Crystal	Symmetry	Case	Theory	Result
TiSi2	Cmcm	interstitial V	DFT (r2SCAN)	V Bader charge 0.22 e; V magnetic moment 0 Bohr magnetons; defect relaxation volume 25.8 Å3; shortest vanadium-silicon distance 2.21 Å; shortest vanadium-titanium distance 2.59 Å
Ru2Al3	#139	vacancy-mediated vanadium diffusion, on Ru's site, paired with a vacancy of Ru	DFT (r2SCAN)	QTAIM charge of V in the ground-state configuration 0.54 e; local magnetic moment on V in the most stable configuration 1.21 Bohr magnetons; ground-state relaxation volume 1.8 Å3; minimum V-Ru distance in the ground state 2.41 Å; minimum V-Al distance in the ground state 2.63 Å
molybdenum phosphide	#187	interstitial vanadium diffusion	DFT (r2SCAN)	QTAIM charge of V in the ground-state configuration 0.78 e; local magnetic moment on V in the most stable configuration 0 Bohr magnetons; ground-state relaxation volume 18.0 Å3; minimum V-P distance in the ground state 2.18 Å; minimum V-Mo distance in the ground state 2.34 Å
iridium oxide	#136	vanadium interstitial	DFT (r2SCAN)	V Bader charge 1.75 e; V magnetic moment 1.05 Bohr magnetons; defect relaxation volume 12.3 Å3; shortest vanadium-oxygen distance 1.89 Å; shortest vanadium-iridium distance 2.45 Å
hafnium diboride	#191	vacancy-mediated vanadium diffusion, on Hf's site, paired with a vacancy of Hf	DFT (r2SCAN)	QTAIM charge of V in the ground-state configuration 1.25 e; local magnetic moment on V in the most stable configuration 0 Bohr magnetons; ground-state relaxation volume -8.8 Å3; minimum V-B distance in the ground state 2.46 Å; minimum V-Hf distance in the ground state 3.11 Å
niobium carbide	#225	vacancy-mediated vanadium diffusion, on Nb's site, paired with a vacancy of Nb	DFT (r2SCAN)	q_Bader(V) at the transition state 1.48 e; local magnetic moment on V in the transition state 0 Bohr magnetons; transition-state relaxation volume 1.4 Å3; d_min(V-C) at the TS 2.00 Å
zirconium nitride	#225	interstitial vanadium diffusion	DFT (r2SCAN)	QTAIM charge of V in the ground-state configuration 0.81 e; local magnetic moment on V in the most stable configuration 0 Bohr magnetons; ground-state relaxation volume 18.8 Å3; minimum V-N distance in the ground state 1.96 Å; minimum V-Zr distance in the ground state 2.07 Å